Simulation summary

YbMg2 (No. 194) / r²SCAN / volumetric mass density: 4.57 g/cc / formation energy with respect to competing phases: -48 meV/atom / energy of cohesion: 1.94 eV/atom / density of states at the Fermi level: 0.93 per eV per atom
Fe3O5(OH) (No. 36) / r2SCAN+U / volumetric mass density: 3.93 g/cc / formation energy with respect to competing phases: 204 meV/atom / density of states at the Fermi level: 0.14 per eV per atom
TiFe2Co5 (No. 123) / r²SCAN / volumetric mass density: 8.03 g/cc / formation energy with respect to competing phases: 43 meV/atom / energy of cohesion: 4.88 eV/atom / density of states at the Fermi level: 0.86 per eV per atom
YMg2Ag3 (No. 164) / r²SCAN / volumetric mass density: 6.31 g/cc / formation energy with respect to competing phases: 30 meV/atom / energy of cohesion: 2.93 eV/atom / density of states at the Fermi level: 0.38 per eV per atom
1T-zirconium disulphide / r2SCAN+D4 / volumetric mass density: 3.71 g/cc / formation energy with respect to competing phases: -57 meV/atom [expt.: density 3.87 g/cm³ (hexagonal)]
Ca3FeO4 (No. 166) / r2SCAN+U / volumetric mass density: 3.92 g/cc / formation energy with respect to competing phases: 32 meV/atom
NaMnSe2 (No. 6) / r²SCAN / volumetric mass density: 3.90 g/cc / formation energy with respect to competing phases: 170 meV/atom / energy of cohesion: 3.18 eV/atom
alfredopetrovite (Al2(SeO3)3·6H2O) / r2SCAN+rVV10 / volumetric mass density: 2.60 g/cc / formation energy with respect to competing phases: 2 meV/atom / energy of cohesion: 4.08 eV/atom
ordered Na1.5Li0.5O (No. 72) / r²SCAN / volumetric mass density: 2.25 g/cc / energy of cohesion: 3.20 eV/atom
Sc2Si2B (No. 71) / r²SCAN / volumetric mass density: 3.50 g/cc / formation energy with respect to competing phases: 371 meV/atom / energy of cohesion: 5.14 eV/atom / density of states at the Fermi level: 0.29 per eV per atom
ScPt4Al (No. 139) / r²SCAN / volumetric mass density: 15.33 g/cc / energy of cohesion: 6.15 eV/atom / density of states at the Fermi level: 0.301 per eV per atom
SrCrF6 (No. 148) / r²SCAN / volumetric mass density: 4.27 g/cc / formation energy with respect to competing phases: -63 meV/atom / energy of cohesion: 4.68 eV/atom